{"formula": "ordered In₀.₅Al₀.₅P₀.₅As₀.₅", "sg": "No. 25", "case": "+1.5% uniaxial strain along [001]", "xc": "GFN1-xTB (tight binding)", "V/N [A^3/atom]": 24.2}
{"formula": "Hf₄InB₂P", "sg": "No. 187", "xc": "r2SCAN+D3(BJ)+SOC", "ΔH_f [eV atom⁻¹]": -0.78}
{"formula": "HfWCu₄", "sg": "No. 216", "case": "on the lattice of HfWZn4", "xc": "LDA", "density of electronic states g(E) within roughly 0.2 eV on either side of the Fermi level [states/eV per atom]": 1.425, "highest spin magnetic moment among all atomic sites [μB]": 0.001}
{"formula": "ordered Ga₀.₈In₀.₂Sb", "sg": "No. 44", "xc": "PBEsol", "incompressibility [GPa]": 49}
{"formula": "Li₅NI₂", "sg": "No. 71", "xc": "PBEsol", "remark": "without LO-TO splitting", "highest phonon wavenumber at q = 0 (without LO–TO splitting) [1/cm]": 615}
{"formula": "LaSc₂Ni", "sg": "No. 123", "xc": "HSE06", "lowest Γ-point phonon frequency excluding acoustic modes (imaginary reported as negative) [1/cm]": 82.53}
{"formula": "LaZn2GaAl", "sg": "Imm2", "xc": "PBEsol", "computed energy band gap [eV]": 0.00}
{"formula": "Sr₃GeN₃", "sg": "No. 148", "xc": "M11", "computed energy band gap [eV]": 4.44}
{"formula": "ordered Sn₀.₅Si₀.₅PbO₄", "sg": "No. 10", "xc": "MACE-MPA-0 (machine-learned potential)", "remark": "without LO-TO splitting", "highest phonon wavenumber at q = 0 (without LO–TO splitting) [1/cm]": 751}
{"formula": "Li₂TiCl₆", "sg": "No. 148", "xc": "HSE06+D3", "computed energy band gap [eV]": 3.59}
{"formula": "FrMnCl₃", "sg": "No. 194", "xc": "r2SCAN+rVV10", "remark": "not the ground state", "V/N [A^3/atom]": 28.6}
{"formula": "Na₄PdPtSe₄", "sg": "No. 8", "xc": "r²SCAN", "average high-frequency dielectric constant": 6.977, "long-wavelength index of refraction (isotropic average)": 2.641}